Computed values

formula	space group	system	theory	remark	electron mobility (μe) of the cell's absorber [cm² V⁻¹ s⁻¹]	hole mobility in the cell [cm² V⁻¹ s⁻¹]
SrCu2S2	I41/amd	-	AMSET (on r²SCAN's bands)	-	27.7	7.2
BaHfN2	P4/nmm	light: 520, lifetime: 1, gap: HSE06, bands: semilocal	AMSET (on r²SCAN's bands)	-	62.6	25.8
Cu₂MgIn₂S₅	Cm	-	AMSET (on r²SCAN's bands)	-	515.1	40.0
Li₂AgAsS₄	I-4	light: 520, lifetime: 1, gap: HSE06, bands: semilocal, shift: -0.34	AMSET (on r²SCAN's bands)	with an input set by hand	13.6	8.6